| Formula | Space group | Method | V/N [Å³ per atom] |
|---|---|---|---|
| NaInTiF6 | P312 | HSE | 18.1 |